hydrogenated amorphous carbon (a-C:H) with 36% H | DD-PBE0 on r²SCAN+rVV10 cells (remark: the glass is a bond-switching model) | computed Eg (tail states included) 4.03 eV